r²SCAN predicts that the 11 O atoms (those within 4 Å of the defect) at an O vacancy holding one H (charge -1; as H on metal; the missing O was bonded to 3 In; nearest metals In at 1.9 Å, In at 2.2 Å, In at 2.2 Å, Zn at 3.5 Å and Zn at 3.5 Å) in amorphous In-Ga-Zn oxide (In:Ga:Zn = 3:1:2) (remark: not checked against measurements; a learned potential made the glass; it may ionize in a larger cell; metals trap two of the electrons, and in HSE06 such forms are almost never as stable as charge +1; includes a lasting rearrangement of the glass; without the cell's charged background, about 0.2 eV higher per unit of positive charge) has a site-averaged initial-state O 1s CLBE shift relative to the same sites without the defect of 0.02 eV.
r²SCAN+rVV10 gives the etch step *NH2 + *NH → *N + NH3(g) (NH3 forming from NH2 and a neighbouring NH; once the site has reacted with 3 HCl) on bare cubic TaN(100), distorted (1.54 nm² surface cell) (remark: its electronic state is in doubt; other bonds change too; the ideal slab's distortion is peculiar to this cell; the reference surface relaxed to a lower form; the saddle covers only a later part of the step) a r(N-H) at the TS, bond formed of 1.42 Å, a nitrogen-hydrogen distance in the transition-state geometry, for the bond that breaks of 1.23 Å, a N-Ta distance at the transition state, a bond that the reaction breaks, shorter of two of 2.10 Å, a r‡(N-Ta), longer of two cleaved bonds of 3.65 Å and a lower bound on ν‡, the imaginary frequency at the saddle point of 1393 1/cm.
harmonic transition-state theory on rev-vdW-DF2 gives CCO(ads) → C2(ads) + O(ads) on Mo(321) at an O precoverage of 18.9 nm⁻² (surface cell area 1.11 nm²) (remark: this method missed its lab check on clean surfaces' barriers; the surface itself rearranges; the layer rearranges into a higher form than its reference, and a lower one may exist; an adsorbed state may be short-lived; the layer has a lower arrangement that the search missed; the barrier may be too high, as the path starts above the reactants' lowest state; counts from the reactant's rearranged layer; the top may be too high, as its layer is in a higher form than the reactant's; may include a further rebuilding of the surface) a log10 k_b (s⁻¹ per site, unit coverages) at 300 °C of -9.2.
r²SCAN molecular dynamics predicts that the recoil ejection of F from the surface of clean MgO(100) after replacing O with 2 F at 5.7 nm⁻² (outermost F atom with 3 F-Mg bonds to the surface, recoil along the outward surface normal, 1.41 nm² cell, 0 K) (remark: not checked against measurements; the fragment may still share charge with the slab where its flight was stopped; from the kinematics of one elastic head-on hit from behind, so not a sputtering threshold) has a minimum He projectile energy E_min for the threshold recoil of 17.2 eV, a minimum Ne projectile energy E_min for the threshold recoil of 9.91 eV, a minimum Ar projectile energy E_min for the threshold recoil of 11.3 eV, a minimum Kr projectile energy E_min for the threshold recoil of 16.4 eV, a minimum Xe projectile energy E_min for the threshold recoil of 22.4 eV and a lowest primary electron energy able to impart the threshold recoil of 79.6 keV.
r²SCAN+rVV10//rev-vdW-DF2 gives adsorbed RuCl4 on Ru(0001) with preadsorbed B at 23.6 atoms/nm² (surface cell area 1.02 nm²) (remark: the same calculation in rev-vdW-DF2 missed its lab check on clean surfaces; the surface itself rearranges; a bond is so stretched that an adsorbate may be little more than its pieces; an adsorbed state may be short-lived; it may split as it lands; the layer has a lower arrangement that the search missed; the search may have missed a lower arrangement of the layer; may be bound too weakly, as this method favours another spin) a change in E_ads with respect to the pristine surface (positive = less strongly bound) of 1.97 eV.
LAK on r²SCAN geometries predicts that an In atom (bonded to 6 O; 3.99 Å from the defect) at an O vacancy (charge 0; the missing O was bonded to 1 In and 3 Zn; nearest metals Zn at 1.9 Å, In at 2.2 Å, Zn at 2.3 Å, Zn at 2.3 Å and In at 3.3 Å) in amorphous In-Zn oxide (In:Zn = 2:1) (remark: such values missed their lab check, which had only other elements; a learned potential made the glass; includes a lasting rearrangement of the glass) has a C_Q (e²qQ/h) of ¹¹⁵In of 213 MHz.
ωB97M-V/SMD//B3LYP-D4 predicts that the second transition state in the aqueous cleavage of the Zn-O bond of Zn(OH)(H2O)2-OIn(OH)2(H2O) (a cluster model of an oxide of In, Ga, Zn or Sn, such as IGZO or ITO) by H3PO4 (3 further explicit waters, etchant at 1 mol/L, a path on which the metal first binds the new group; at this point: Zn-O breaks and H transfer) has a WBI(Zn–O_leaving) of 0.04, a charge of the central Zn in Knizia's intrinsic atomic orbital scheme of 1.55 e and a net atomic charge of the leaving O from IAO population analysis of -0.95 e.
r²SCAN gives V_O–S_O in monoclinic hafnia (minimum-energy configuration at every charge state) (remark: its two charges lie on unlike sites or axes; not checked against measurements) a (+/2+) level relative to the valence band maximum of 3.47 eV, a ∂(ε(+2/+1) − E_VBM)/∂P of -40 meV/GPa and a pressure coefficient of the energy separation from the (+2/+1) level up to the CBM of 45 meV/GPa.
r²SCAN+rVV10 predicts that a shorted capacitor of tetragonal (P4mm) KNbO3 (001) between Ir-ended IrAl(001) electrodes (16 cation planes thick, ending in NbO2 below and KO above, CsCl-type IrAl strained to fit the film, abrupt single-domain model, polarized toward the top interface, planes counted from the interface that the polarization points away from) (remark: not checked against measurements; the electrode is strained by up to 6.1%) has a mean Bader charge per cation in cation plane 7 of 2.85 e, a mean Bader charge per cation in cation plane 8 of 0.83 e, a mean Bader charge per cation in cation plane 9 of 2.85 e, a mean Bader charge per cation in cation plane 10 of 0.83 e, a mean Bader charge per cation in cation plane 11 of 2.85 e and a mean Bader charge per cation in cation plane 12 of 0.83 e.
DD-PBE0 on HSE06 geometries predicts that Ca_Y–Ca_Y in cubic yttria (charge -1, spin 1/2, on the Y site with 6 O at a mean 2.28 Å and the Y site with 6 O at a mean 2.28 Å, about C1 symmetry, nucleus: O with 3 Y at 2.24 to 2.27 Å and 1 Ca at 2.38 Å, 2.98 Å from the atom with the most spin) (remark: this charge is never the stable one) has a ¹⁷O isotropic hyperfine coupling constant of -5.11 MHz, a ¹⁷O dipolar hyperfine coupling T (A∥ = a_iso + 2T) of -6.04 MHz, a nuclear quadrupole coupling constant of ¹⁷O of -1.50 MHz and a spin density integrated over the atom's Voronoi cell of 0.034 electrons.
ωB97M-V/SMD//B3LYP-D4 predicts that the aqueous oxidation of the Si-Si bond of SiF3-SiH2BH3⁻ (a cluster model of boron-doped silicon) by HO2⁻ (stepwise oxidative pathway, 1 M etchant, 3 added explicit waters) (remark: this method missed its lab check; the change with temperature is unreliable; continuum solvation is poor at so high a charge) has a ΔG‡(80 °C, largest rise from reactants or any earlier minimum) of 40.3 kJ/mol and a per-bond log10 TST rate (rate in s⁻¹) for 1 M etchant at T = 80 °C of 6.9.
r²SCAN predicts that an In atom (bonded to 6 O; 2.73 Å from the defect) at interstitial H (charge +1; as a hydroxyl; nearest metals Ga at 2.2 Å, In at 2.6 Å, In at 2.6 Å, In at 2.7 Å and In at 2.7 Å) in amorphous In-Ga mixed oxide with a molar In-to-Ga ratio of 3:1 (remark: not checked against measurements; a learned potential made the glass; without the cell's charged background, about 0.2 eV higher per unit of positive charge; with the core hole its sign may differ) has an In 1s binding energy shift in the initial-state approximation, relative to the In mean in the pristine film of -0.22 eV and an initial-state ΔBE(In 1s) vs. the same atom without the defect of 0.14 eV.